Simulation summary

DFT (r2SCAN) gives an O atom (bonded to 2 In and 2 Zn; 3.56 Å from the defect) at an O vacancy (charge +2; the missing O was bonded to 1 In, 1 Ga and 1 Zn; nearest metals In at 2.2 Å, Zn at 2.2 Å, Ga at 2.8 Å, Zn at 3.1 Å and In at 3.5 Å) in reduced-density amorphous InGaZnO4 (ρ = 5.24 g cm⁻³) (remark: not checked against measurements; a learned potential made the glass; includes a lasting rearrangement of the glass; without the cell's charged background, about 0.2 eV higher per unit of positive charge; with the core hole its sign may differ) an O 1s binding energy shift without final-state effects, relative to the O average in the defect-free film of -0.35 eV and an O 1s binding energy shift in the initial-state approximation, relative to the same atom without the defect of -0.03 eV.